Calculated properties

Within r2SCAN meta-GGA, tetragonal Ru₅AlGe₄ (space group P4/mmm) is found to have a ⟨ε2^inter⟩ (800–2500 nm) of 12.
orthorhombic Hf₂B₃ (space group Cmcm) was studied in r2SCAN meta-GGA, where its ⟨ε2^inter⟩ (800–2500 nm) equals 23.
Within r2SCAN meta-GGA, TaPd15Sn4 (space group P4/mmm) is found to have a ⟨ε2^inter⟩ (800–2500 nm) of 46.
Within r²SCAN+rVV10, ZrNbSe4 (space group C2/m) is found to have a ⟨ε2^inter⟩ (800–2500 nm) of 8.8.
Within r2SCAN meta-GGA, tetragonal HfNbSn (space group I4mm) is found to have a ⟨ε2^inter⟩ (800–2500 nm) of 33.
tetragonal Ca₂AgAl₄Si₃ (space group P4̄m2) was studied in r2SCAN meta-GGA, where its ⟨ε2^inter⟩ (800–2500 nm) equals 24.
Within r2SCAN meta-GGA, hexagonal Mg₃Pd (space group P6₃/mmc) is found to have a ⟨ε2^inter⟩ (800–2500 nm) of 23.
trigonal Co₂AlSi₂ (space group P3̄m1) was studied in r2SCAN meta-GGA, where its ⟨ε2^inter⟩ (800–2500 nm) equals 15.
Within r2SCAN meta-GGA, rhombohedral Ba₂CaPt₉ (space group R3̄m) is found to have a ⟨ε2^inter⟩ (800–2500 nm) of 38.
Within r2SCAN meta-GGA, orthorhombic MoPt₂Ge₂Si (space group Pmc2₁) is found to have a ⟨ε2^inter⟩ (800–2500 nm) of 13.
trigonal Nb₄In₂CN (space group P3̄m1) was studied in r2SCAN meta-GGA, where its ⟨ε2^inter⟩ (800–2500 nm) equals 34.
orthorhombic Sc₂AlGe₂ (space group Immm) was studied in r2SCAN meta-GGA, where its ⟨ε2^inter⟩ (800–2500 nm) equals 19.
Within r2SCAN meta-GGA, rhombohedral Y₈Pt₃Se₄S (space group R3̄m) is found to have a ⟨ε2^inter⟩ (800–2500 nm) of 17.
tetragonal MnCoSi₂ (space group P4/mmm) was studied in r2SCAN meta-GGA, where its ⟨ε2^inter⟩ (800–2500 nm) equals 17.
orthorhombic Y₂NiRh₂ (space group Immm) was studied in r2SCAN meta-GGA, where its ⟨ε2^inter⟩ (800–2500 nm) equals 35.
tetragonal Cu₄ZnS₄ (space group I4̄2m) was studied in r2SCAN meta-GGA, where its ⟨ε2^inter⟩ (800–2500 nm) equals 4.1.
trigonal Nb₁₀Sn₇ (space group P3̄1m) was studied in r2SCAN meta-GGA, where its ⟨ε2^inter⟩ (800–2500 nm) equals 42.
Within r2SCAN meta-GGA, hexagonal Sc₆ZnSb₂ (space group P6̄2m) is found to have a ⟨ε2^inter⟩ (800–2500 nm) of 22.
Within r2SCAN meta-GGA, orthorhombic Tb₂ReC₂ (space group Pnma) is found to have a ⟨ε2^inter⟩ (800–2500 nm) of 20.
Within r2SCAN meta-GGA, tetragonal LiTh₂Ir₄Si₃ (space group P4̄m2) is found to have a ⟨ε2^inter⟩ (800–2500 nm) of 25.
Within r2SCAN meta-GGA, hexagonal Y₁₀Sn₃As₃ (space group P6̄2m) is found to have a ⟨ε2^inter⟩ (800–2500 nm) of 19.
trigonal LiTbCu₂P₂ (space group P3̄m1) was studied in r2SCAN meta-GGA, where its ⟨ε2^inter⟩ (800–2500 nm) equals 11.
tetragonal La₂Rh₃InGe₄ (space group P4̄m2) was studied in r2SCAN meta-GGA, where its ⟨ε2^inter⟩ (800–2500 nm) equals 30.
Within r2SCAN meta-GGA, orthorhombic BaGa₂ (space group Imma) is found to have a ⟨ε2^inter⟩ (800–2500 nm) of 25.